Simulation summary

Calculations on the Ni_Si substitutional defect at the Σ11 (113) symmetric [11̄0]-tilt grain boundary in fluorite CoSi₂ (area per solute atom of 0.94 nm²) with RPBE (remark: not checked against measurements) yield a min E_seg vs. substitutional solute in bulk CoSi₂ (E_seg < 0: segregation favored) of -1.26 eV.